With PET-OMat-S (machine-learned potential), we obtain for manganese distannide in P4/mmm, #123 (remark: not the ground state) a bulk modulus K of 30 GPa.

Calculations on Ba3LaAg4 in R-3m with PET-OMAD-S (machine-learned potential) yield a bulk modulus K of 31 GPa.

With PET-OMat-S (machine-learned potential), we obtain for FePt3Ni4 in Immm, #71 a bulk modulus K of 213 GPa.

Calculations on Mg4STe3 in R3m, #160 with DFT (PBEsol) yield a bulk modulus K of 40 GPa.

With PET-MAD-S 1.6 (machine-learned potential), we obtain for Rb2ZnPo2 in Ibam a bulk modulus K of 17 GPa.

With hybrid DFT (HSE06), we obtain for Cr2Ni2AgAu3 in Fmmm, #69 (on the lattice of Cr2Pd2AgAu3) (remark: doubtful) a bulk modulus K of 97 GPa.

Calculations on SrNi2Si2 in I4/mmm, #139 with SevenNet-0 (machine-learned potential) yield a bulk modulus K of 78 GPa.

Calculations on Ca2Ag3Ga in R-3m, #166 with SevenNet-l3i5 (machine-learned potential) yield a bulk modulus K of 57 GPa.

Calculations on AuAg2Te2 in C2/m with PET-OMat-S (machine-learned potential) yield a bulk modulus K of 32 GPa.

With PET-OMAD-S (machine-learned potential), we obtain for InAl6P2As5 in Imm2, #44 a bulk modulus K of 69 GPa.

With vdW-DF2, we obtain for Li3NbO4 in I4/mmm a bulk modulus K of 93 GPa.

With DFT (r2SCAN), we obtain for ZrRuFeSn in F-43m, #216 (on the lattice of ZrRuFeGe) a bulk modulus K of 300 GPa.

With DFT (PBEsol), we obtain for iron digermanide in C2/m, #12 a bulk modulus K of 144 GPa.

Calculations on yttrium dicarbide in C2/m, #12 with DFT (r2SCAN) yield a bulk modulus K of 121 GPa.

Calculations on SrY2H8 in P4/mmm with DFT (r2SCAN) yield a bulk modulus K of 43 GPa.

Calculations on Ag7Cu in I4/mmm, #139 with GFN1-xTB (tight binding) yield a bulk modulus K of 110 GPa.

Calculations on InGaN2 in Pmc21, #26 with DFT (r2SCAN) yield a bulk modulus K of 164 GPa.

With PET-MAD-S 1.6 (machine-learned potential), we obtain for InGaNAs in Pm, #6 a bulk modulus K of 88 GPa.

With DFT (PBEsol), we obtain for WMn2Zn in P4/mmm, #123 a bulk modulus K of 214 GPa.

With PET-OMat-S (machine-learned potential), we obtain for Mg2Mn2S3Se in R3m (remark: not the ground state) a bulk modulus K of 55 GPa.

Calculations on CuPtF6 in P-1, #2 with DFT (PBEsol) yield a bulk modulus K of 37 GPa.

Calculations on Co4PdRu3 in P-6m2, #187 with MACE-MPA-0 (machine-learned potential) (remark: not the ground state) yield a bulk modulus K of 211 GPa.

With MACE-MPA-0 (machine-learned potential), we obtain for Ta5Os in P4/mmm, #123 a bulk modulus K of 263 GPa.

In the lab, Bi (R-3m) shows a bulk modulus of 31.5 GPa (300 K). With PET-OMAD-S (machine-learned potential), we obtain for simple cubic bismuth a bulk modulus K of 46 GPa.

Calculations on ZrSnSe2Te2 in P2/m, #10 with DFT (LDA) yield a bulk modulus K of 36 GPa.

With SevenNet-l3i5 (machine-learned potential), we obtain for HfNi3 in Pmmn, #59 (on the lattice of NbNi3) a bulk modulus K of 222 GPa.

With DFT (PBEsol), we obtain for YScSb in P4/nmm, #129 a bulk modulus K of 76 GPa.

With DFT (PBEsol), we obtain for Hg3STe2 in P3m1, #156 a bulk modulus K of 45 GPa.

Calculations on BaPtN in P42/mmc, #131 with DFT (r2SCAN) yield a bulk modulus K of 101 GPa.

With DFT (r2SCAN), we obtain for LaAl2Si2 in P-3m1, #164 a bulk modulus K of 78 GPa.

With DFT (PBEsol), we obtain for CoCu5 in P2/m, #10 (on the lattice of AlCu5) a bulk modulus K of 130 GPa.

With PET-OMat-S (machine-learned potential), we obtain for ScInGaCoO6 in R3, #146 a bulk modulus K of 176 GPa.